W substituting for Si at the (011) twin boundary in MnP-type NiSi, 3.01 solute atoms per nm² by PBEsol + Landauer transport (remark: the same calculation in r2SCAN missed its lab check on pure metals' clean boundaries; the solute changed the boundary's structure; may not be converged) => change in specific resistance relative to the clean grain boundary 1.01 fΩ m², RA product 2.79 fΩ m², average electron reflection coefficient 61.4 %, Landauer–Büttiker conductance per unit area 0.2201 ×10¹⁵ S/m²
Σ7(321)[-111] symmetric tilt GB of CsCl-type RuAl with P replacing Ru, solute coverage 3.0 atoms/nm² by PBEsol + Landauer transport (remark: the same calculation in r2SCAN missed its lab check on pure metals' clean boundaries; the solute changed the boundary's structure; may not be converged) => change in specific resistance relative to the clean grain boundary 0.5 fΩ m², RA product 1.57 fΩ m², average electron reflection coefficient 68.2 %, Landauer–Büttiker conductance per unit area 0.4350 ×10¹⁵ S/m²
Zn at the Σ3 (110) twist grain boundary in bcc Mo, substituting for Mo, 1.19 solute atoms per nm² by PBEsol + Landauer transport (remark: the same calculation in r2SCAN missed its lab check on pure metals' clean boundaries; may not be converged) => change in specific resistance relative to the clean grain boundary 0.090 fΩ m², RA product 0.831 fΩ m², average electron reflection coefficient 49.9 %, Landauer–Büttiker conductance per unit area 0.6000 ×10¹⁵ S/m²
Mo in fcc Rh (at the Σ3 (112)[1-10] STGB), substitutional at Rh site, 1.41 solute atoms/nm² by r2SCAN + Landauer transport (remark: this method missed its lab check on pure metals' clean boundaries; the solute hardly binds there; the solute's site lies off the boundary plane; may not be converged) => change in specific resistance relative to the clean grain boundary 0.039 fΩ m², RA product 0.407 fΩ m², average electron reflection coefficient 48.5 %, Landauer–Büttiker conductance per unit area 1.191 ×10¹⁵ S/m²
substitutional Al on Si sites at the (131) twin boundary in C54 TiSi2, 1.37 at./nm² of solute, a < b < c by PBEsol + Landauer transport (remark: the same calculation in r2SCAN missed its lab check on pure metals' clean boundaries; may not be converged) => change in specific resistance relative to the clean grain boundary -0.22 fΩ m², RA product 1.70 fΩ m², average electron reflection coefficient 51.5 %, Landauer–Büttiker conductance per unit area 0.3025 ×10¹⁵ S/m²
Mg at the Σ19 (331)[1-10] symmetric tilt grain boundary in fcc Al, substitutional at Al site, 1.15 solute atoms/nm² by r2SCAN + Landauer transport (remark: this method missed its lab check on pure metals' clean boundaries; may not be converged) => change in specific resistance relative to the clean grain boundary 0.022 fΩ m², RA product 0.396 fΩ m², average electron reflection coefficient 35.2 %, Landauer–Büttiker conductance per unit area 0.8897 ×10¹⁵ S/m²
P substituting for Al at the Σ5 (310)[001] symmetric tilt grain boundary in θ-CuAl2, solute coverage 2.2 atoms/nm² by LAK + Landauer transport (remark: the same calculation in r2SCAN missed its lab check on pure metals' clean boundaries; may include another fault beside the boundary; may not be converged) => change in specific resistance relative to the clean grain boundary 0.233 fΩ m², RA product 0.757 fΩ m², average electron reflection coefficient 40.8 %, Landauer–Büttiker conductance per unit area 0.5385 ×10¹⁵ S/m²
Sn at the [1-10]-tilt Σ3 (111) symmetric grain boundary in bcc W, substitutional at W site, 5.75 solute atoms/nm² by PBEsol + Landauer transport (remark: the same calculation in r2SCAN missed its lab check on pure metals' clean boundaries; may not be converged) => change in specific resistance relative to the clean grain boundary 0.44 fΩ m², RA product 1.85 fΩ m², average electron reflection coefficient 63.3 %, Landauer–Büttiker conductance per unit area 0.3413 ×10¹⁵ S/m²
Cu at the Σ9 (114)[1-10] symmetric tilt grain boundary in fcc Ir, substituting for Ir, 3.19 solute atoms per nm² by PBEsol+SOC + Landauer transport (remark: the same calculation in r2SCAN missed its lab check on pure metals' clean boundaries; a lower structure may exist; may not be converged) => change in specific resistance relative to the clean grain boundary 0.043 fΩ m², RA product 0.628 fΩ m², average electron reflection coefficient 55.0 %, Landauer–Büttiker conductance per unit area 0.8767 ×10¹⁵ S/m²
Mg_Al substitutional defect at the Σ11 (113)/[1-10] symmetric tilt GB in L1₂ Al3Sc, solute coverage 1.81 atoms/nm² by r2SCAN + Landauer transport (remark: this method missed its lab check on pure metals' clean boundaries; may not be converged) => change in specific resistance relative to the clean grain boundary -0.080 fΩ m², RA product 1.65 fΩ m², average electron reflection coefficient 48.6 %, Landauer–Büttiker conductance per unit area 0.2940 ×10¹⁵ S/m²
P at the interface of a Σ13 (510)[001] symmetric tilt bicrystal of fcc Cu, substitutional at Cu site, 1.02 solute atoms/nm² by r2SCAN + Landauer transport (remark: this method missed its lab check on pure metals' clean boundaries; may not be converged) => change in specific resistance relative to the clean grain boundary 0.092 fΩ m², RA product 0.204 fΩ m², average electron reflection coefficient 18.7 %, Landauer–Büttiker conductance per unit area 0.9178 ×10¹⁵ S/m²
NiAl (CsCl structure) Σ3 (111)[1-10] STGB containing Ru substituted for Ni, solute coverage 7.04 atoms/nm² by r2SCAN + Landauer transport (remark: this method missed its lab check on pure metals' clean boundaries; may not be converged) => change in specific resistance relative to the clean grain boundary 0.404 fΩ m², RA product 1.10 fΩ m², average electron reflection coefficient 54.4 %, Landauer–Büttiker conductance per unit area 0.4931 ×10¹⁵ S/m²